Computed values

| crystal | symmetry | method | calculated 1L band gap [eV] |
|---|---|---|---|
| monoclinic C7H4CoO2S | C2/c | HSE06 hybrid DFT | 3.18 |
| K(H2S)(SH) | Cmc21 | HSE06 hybrid DFT | 5.08 |